Calculated properties

## amorphous InGaZnO_x (In/Ga/Zn molar ratio 1/1/4), O atom (bonded to 2 In and 2 Zn; 3.32 Å from the defect) at an O vacancy holding two H (charge 0; as two H on metals; the missing O was bonded to 2 In and 2 Zn; nearest metals In at 2.0 Å, Zn at 2.1 Å, Zn at 2.2 Å, In at 2.9 Å and Ga at 3.1 Å)
HSE06 on r²SCAN geometries results
remark: such values missed their lab check; a learned potential made the glass
quadrupole coupling C_Q of ¹⁷O: 3.05 MHz

## clean Al(111), ordered monolayer of the carboxylic acid C9H18O2 (R-COOH → RCOO* + ½ H2, R = octyl), 4.84 molecules/nm², 1 per cell
rev-vdW-DF2 results
remark: not checked against measurements; a thicker slab binds a little more weakly
reaction energy per molecule (from the uncoated surface and the gas, negative if favourable): -2.33 eV
reaction energy per area (from the uncoated surface and the gas, negative if favourable): -11.3 eV/nm²

## zinc-blende InP (F-43m), Pt_In, charge-state-specific ground-state geometry
DD-r²SCAN results
remark: the spin is unsure
isotropic principal value of the elastic dipole (positive if it expands the crystal) (charge 0): -5.9 eV

## single Ir adatom on the Pt(111) surface
r²SCAN+rVV10 results
remark: this method missed its lab check on barriers
hopping diffusion barrier in the easiest direction: 0.374 eV

## gas-phase protolysis NbH3Cp2 + HCOOH → NbH2(HCOO)Cp2 + H2
transition-state theory with Eckart tunneling on r²SCAN-D4//ωB97X-D3(BJ) results
remark: the same calculation in ωB97M-V missed its lab check on rates
log10 of the rate constant in cm³ molecule⁻¹ s⁻¹ (100 °C, high-pressure limit): -25.9
log10 of the rate constant in cm³ molecule⁻¹ s⁻¹ (200 °C, high-pressure limit): -23.3
log10 of the rate constant in cm³ molecule⁻¹ s⁻¹ (300 °C, high-pressure limit): -21.6
log10 of the rate constant in cm³ molecule⁻¹ s⁻¹ (400 °C, high-pressure limit): -20.4

## wurtzite AlN with 8.33% Y on the cation sublattice, Al44Y4N48 SQS (one configuration), (0001) film strained biaxially by -2%, homogeneous +P to -P or reverse switching through the layered hexagonal structure
DFT-LDA results
remark: the same calculation in r2SCAN+rVV10 missed its lab check; real films switch at far lower fields
intrinsic coercive field from the path's steepest slope (forward): 43.2 MV/cm
intrinsic coercive field from the path's steepest slope (backward): 43.1 MV/cm

## Sc2Al (P63/mmc), disorder due to antisite defects, LRO parameter 0.76, ordered = 1, random = 0
DFT (PBEsol) results
density of states at the Fermi level: 1.1 states/(eV atom)
energy above the perfect crystal: 0.073 eV/atom

## gaseous Zr(NH2)3(NMe2), name: triamido(dimethylamido)zirconium
G0W0@ωB97X-D3(BJ)//ωB97X-D3(BJ) results
remark: not checked against measurements
binding energy of occupied level 13 (counted from the highest, with levels of like energy grouped): 19.7 eV
binding energy of occupied level 14 (counted from the highest, with levels of like energy grouped): 22.8 eV
binding energy of occupied level 15 (counted from the highest, with levels of like energy grouped): 25.1 eV
binding energy of occupied level 16 (counted from the highest, with levels of like energy grouped): 26.9 eV
binding energy of occupied level 17 (counted from the highest, with levels of like energy grouped): 36.0 eV

## amorphous In-Zn oxide (In:Zn = 1:3), O atom (bonded to 1 In and 3 Zn; 2.42 Å from the defect) at interstitial H (charge -1; as H on metal; nearest metals Zn at 1.6 Å, Zn at 1.7 Å, Zn at 2.0 Å, Zn at 2.6 Å and Zn at 3.4 Å)
r2SCAN meta-GGA results
remark: such values missed their lab check; a learned potential made the glass; usually not the lowest form at this charge
quadrupole coupling C_Q of ¹⁷O: 2.44 MHz
field-gradient asymmetry η: 0.78

## ordered Mg0.5Zn0.5O (Pmc21), Bi_Zn, chemically ordered alloy, elemental reservoirs (Δμi = 0 for all species)
r²SCAN with HSE06 band edges results
remark: not checked against measurements
formation energy with Fermi level in mid gap: 1.82 eV
most stable charge with Fermi level in mid gap: 1 e

## Rh deposition reaction RhH(PF3)4 (g) + 9/2 O3 (g) → Rh (s) + 4 POF3 (g) + 9/2 O2 (g) + 1/2 H2O (g)
ωB97M(2) with measured sublimation enthalpies results
remark: the same calculation in ωB97M-V missed its lab check
reaction enthalpy at 298 K: -19.28 eV

## the gas-phase abstraction Ta(CH3O)5 + NH2 → Ta(CH3O)4(HCHO) + NH3
transition-state theory with Eckart tunneling on ωB97M-V//ωB97X-D3(BJ) results
remark: not checked against measurements; overstated, as the saddle lies below the reactants
log10 of the rate constant in cm³ molecule⁻¹ s⁻¹ (100 °C, high-pressure limit): -11.0
log10 of the rate constant in cm³ molecule⁻¹ s⁻¹ (200 °C, high-pressure limit): -11.7
log10 of the rate constant in cm³ molecule⁻¹ s⁻¹ (300 °C, high-pressure limit): -12.0
log10 of the rate constant in cm³ molecule⁻¹ s⁻¹ (400 °C, high-pressure limit): -12.2

## MgAl2O4 spinel, Au_i
HSE06 hybrid DFT results
remark: a lower state may be missing; spin-orbit coupling matters here, and is left out; less sure for a partly filled d or f shell; a charge may not be stable; an unsure finite-size correction; the carriers may be the host's own; the host's gap may be too narrow; this method missed its lab check
transition level above valence band (+5/+4): 0.03 eV
transition level below conduction band (+5/+4): 7.15 eV

## As on Ga's site with added H near the interface of Al2O3 on As-terminated In0.5Ga0.5As(001), 2.3 Å into the In0.5Ga0.5As from interface 1, the upper As-terminated (001) face of In0.5Ga0.5As against Al2O3
r2SCAN meta-GGA results
remark: one site in one model; one charge is only metastable; the same calculation in HSE06 missed its lab check
transition level above valence band of In0.5Ga0.5As (+1/0): 0.65 eV
transition level above valence band of In0.5Ga0.5As (+1/-1): 0.48 eV
transition level above valence band of In0.5Ga0.5As (0/-1): 0.31 eV

## alpha-Al2O3 (R-3c), Y_Al–Cl_O complex, charge +2, spin 1/2, about C1 symmetry, nucleus: Al with 5 O at 1.78 to 2.02 Å, 2.37 Å from the atom with the most spin
HSE06 hybrid DFT results
remark: the isotropic part lacks core polarization
isotropic ²⁷Al hyperfine coupling a: -15.0 MHz
axial ²⁷Al hyperfine coupling b (A∥ = a + 2b): 0.37 MHz

## Co substituting for Si at the coincidence interface of tetragonal MoSi2(110) with β-Si3N4(0001), substitution at the most compressed Si site, coverage one solute per 0.53 nm², 3 and 1 surface cells matched, relative rotation 29.9°, Si3N4 strained 3.1% and 2.8%
r2SCAN meta-GGA results
remark: not checked against measurements; an idealized interface, with no sites tried inside the Si3N4
segregation energy from a substitutional site in bulk MoSi2 (negative if bound): -0.71 eV

## clean Ir(111), I atom (bonded to Ti, and to Ir of the surface) of intact adsorbed TiI4, surface coverage 0.98 nm⁻²
PBEsol ΔSCF on r²SCAN+rVV10 geometries results
remark: its lab check passed, but had no case like this; partly dissociated, with a bond stretched by over 18%; at best metastable, as a reacted form is lower
core-level I 3d5/2 binding energy (from the Fermi level, calibrated to one measured line): 619.51 eV

## amorphous gallium-zinc oxide (2:1 Ga:Zn), O atom (bonded to 1 Ga and 2 Zn at 1.87 to 1.91 Å), defect-free, melt-quenched sample 5
LAK on r²SCAN geometries results
remark: such values missed their lab check; a learned potential made the glass
quadrupole coupling C_Q of ¹⁷O: 5.16 MHz

## (2×1)-reconstructed Si0.5Ge0.5(100) surface with one H bonded to each dimer atom and 1.6 HF per nm² added afterward, recoil ejection of H from the surface, PKA: outermost H with 1 H–Ge bond to the surface, direction: outward normal, cell: 1.22 nm², temperature: 0 K
RPBE on r²SCAN geometries results
remark: not checked against measurements
frozen-atom removal energy (to take neutral H far away with every atom frozen): 2.96 eV

## a single Sn adatom on bare TiN(111), ending in Ti
r²SCAN+rVV10 results
remark: this method missed its lab check on barriers; the program warned about an electronic state; the slab's magnetism may be an artefact
hopping diffusion barrier in the easiest direction: 0.122 eV

## initially bare Cu2O(111), after replacing 0.8 O per nm² by 2 Cl each, 1.24 nm² cell
HSE06//r²SCAN+rVV10 results
remark: a rebuilt layer, which a real surface needn't reach
highest occupied level of the slab's upper half (relative to vacuum): -5.95 eV
lowest unoccupied level of the slab's upper half (relative to vacuum): -5.32 eV

## wz-AlN with Hf and compensating vacancies on 6.25% and 2.08% of the cation lattice sites, respectively, Al44Hf3N48 SQS (one configuration), (0001) film strained biaxially by 0%, homogeneous +P to -P or reverse switching through the layered hexagonal structure
DFT-LDA results
remark: the same calculation in r2SCAN+rVV10 missed its lab check; real films switch at far lower fields
intrinsic coercive field from the path's steepest slope (forward): 27.9 MV/cm
intrinsic coercive field from the path's steepest slope (backward): 27.9 MV/cm

## reaction Zn(C2H5)2* → Zn(C2H5)* + C2H5* on Mo(110) precovered with 2.3 (Cp) per nm², 1.75 nm² surface supercell
r²SCAN+rVV10//rev-vdW-DF2 results
remark: the same calculation in rev-vdW-DF2 missed its lab check on clean surfaces' barriers; no saddle was found on the path; the clean surface's cell may differ in width
energy of the proposed path's top less that on the clean surface, both relative to the gas: 0.18 eV

## Si–Ge oxidation by H2O2(aq) in SiGe modeled as the Si(GeH3)(OH)2-GeH3 cluster, 1 mol/L etchant, direct one-step oxidation, no extra explicit H2O
ωB97M-V/C-PCM//B3LYP-D4 results
remark: this method missed its lab check; ωB97M-V's barriers for Ge and SiGe are far above those from measured etch rates
Gibbs energy barrier at 25 °C (largest rise from the reactants or any minimum reached first): 134.3 kJ/mol
log10 of the Eyring rate per bond in s⁻¹ (25 °C, 1 mol/L of etchant): -10.7

## single calcium atom on free-standing graphene with a divacancy whose 4 rim atoms alternate N, O, N, ...
HSE06+rVV10 on r²SCAN+rVV10 geometries results
remark: the same calculation in r2SCAN+rVV10 missed its lab check
binding energy (at its deepest site, against the free atom, positive if bound): 4.05 eV
energy relative to the free atom (at the transition state for passing through): -2.41 eV
energy relative to an adatom on the pristine sheet (at its deepest site): -3.14 eV
energy relative to an adatom on the pristine sheet (at the transition state for passing through): -1.51 eV

## amorphous InGaZnO_x (In/Ga/Zn molar ratio 4/1/1), O atom (bonded to 4 In at 2.23 to 2.31 Å), defect-free, melt-quenched sample 7
LAK on r²SCAN geometries results
remark: such values missed their lab check; a learned potential made the glass
quadrupole coupling C_Q of ¹⁷O: -1.85 MHz

## 4H-SiC(1-100)/SiO2 interface structure, O atom (bonded to 1 C at 1.45 Å and 1 Si at 1.63 Å with an angle of 118°; 2.6 Å from the defect's centre; 1.0 Å into the amorphous SiO2 from the interface) at a Si dangling bond (backed by three C) (charge -1; 0.2 Å into the 4H-SiC from the interface) in a stack
r²SCAN ΔSCF on HSE06 geometries results
remark: atoms' shifts narrowly missed their lab check; one small model of the interface
core-level O 1s binding-energy shift (relative to the same atom without the defect): -1.18 eV

## amorphous Ta2O5 with 4.7 OH groups/nm², C atom (bonded to 3 H and C) of intact adsorbed EtOH, surface coverage 0.79 nm⁻²
PBEsol ΔSCF on r²SCAN+rVV10 geometries results
remark: not checked against measurements; one small patch, and a learned potential made the glass; the surface is metastable, as it has a lower form
core-level C 1s binding-energy shift (relative to C bonded to 3 H and C in gaseous EtOH): -0.87 eV

## wurtzite AlN (P63mc), Zr_Al–Zr_Al complex, charge +1, spin 1/2, about Cs symmetry, nucleus: N with 3 Al at 1.87 to 1.89 Å and 1 Zr at 2.09 Å, 2.09 Å from the atom with the most spin, mean of 2 alike
HSE06 hybrid DFT results
net p spin on the atom (in its PAW sphere): 0.018 electrons

## hafnon (HfSiO4), P_Si–N_O complex, charge -1, spin 1/2, about C1 symmetry, nucleus: Si with 4 O at 1.61 to 1.63 Å, 3.65 Å from the atom with the most spin
r²SCAN on HSE06 geometries results
remark: this charge is never the stable one
net spin on the atom (in its Voronoi cell): 0.008 electrons

## α-quartz SiO2(0001) with 9.7 geminal silanols per nm², O atom (in a molecule with no bond to the surface; bonded to C; accepting 2 H bonds from O) of intact adsorbed acetic acid, coverage 0.70 per nm²
r²SCAN ΔSCF on r²SCAN+rVV10 geometries results
remark: not checked against measurements
core-level O 1s binding-energy shift (relative to O bonded to C in gaseous AcOH): 0.42 eV
initial-state part of the O 1s shift (relative to O bonded to C in gaseous AcOH): 1.53 eV
final-state (screening) part of the O 1s shift (relative to O bonded to C in gaseous AcOH): -1.11 eV

## RuCp2 on bare Nb(110), adsorbed as the whole molecule, 0.81 per square nanometre
rev-vdW-DF2 results
remark: the same calculation in r2SCAN+rVV10 missed its lab check; partly dissociated, with a bond stretched by over 18%
adsorption energy (negative if bound): -2.91 eV